Zr6AsS4 (C2/m, no. 12)
functional: r²SCAN
calculated density: 5.87 g/cm3
energy relative to competing phases: 232 meV/atom
E_coh: 5.85 eV per atom
DOS at E_F: 0.56 per eV per atom

ZnSi2PN5 (P21)
functional: HSE06
calculated E_gap: 4.95 eV